DFT (PBE) run on barium metastannate [Cmmm, orthorhombic], neutral V(O) (site 1 of 2), referenced to the elemental phases, 30 atoms per supercell, biaxial ε∥ = -1.2% in (110) finished: defect formation enthalpy ΔHf = 3.7 eV
rev-vdW-DF2 run on Nb7MoN8 [Pmm2, orthorhombic], neutral V(Nb) (site 2 of 5), 32-atom supercell, referenced to the pure elements (remark: doubtful: it includes the strain energy of another functional's geometry) finished: defect formation enthalpy ΔHf = 2.5 eV
PET-MAD-S 1.6 (machine-learned potential) run on NbMoPd2Si2 [Pmn2_1, orthorhombic], neutral Si(Nb), 24-atom supercell, referenced to the pure elements finished: defect formation enthalpy ΔHf = 2.4 eV
MACE-MPA-0 (machine-learned potential) run on L10 NiPt [P4/mmm], neutral H interstitial, 32-atom cell, Pt-rich finished: defect formation enthalpy ΔHf = 0.2 eV
PW91 run on ZrWAlC [P-6m2, hexagonal], neutral V(C), 32-atom supercell, referenced to the pure elements (remark: doubtful: it includes the strain energy of another functional's geometry) finished: defect formation enthalpy ΔHf = 2.0 eV
r2SCAN meta-GGA run on WMo3 [R-3m], neutral Mo-on-W antisite, 32-atom cell, W-rich (remark: doubtful: it includes the strain energy of another functional's geometry) finished: defect formation enthalpy ΔHf = 0.0 eV
PET-OMAD-S (machine-learned potential) run on ordered Mg0.5Cd0.5SnO3 [R3, rhombohedral], neutral Cd(Mg), 40-atom supercell, referenced to the pure elements finished: defect formation enthalpy ΔHf = 3.6 eV
WC run on Ga3Sb2As [Imm2, orthorhombic], neutral H(i), 30-atom supercell, referenced to the pure elements (remark: doubtful: it includes the strain energy of another functional's geometry) finished: defect formation enthalpy ΔHf = 1.4 eV